DFT results

Within r2SCAN, Ba$_2$H$_2$O(121) surface [Ibam] is found to have a surface energy of 0.33 J/m2.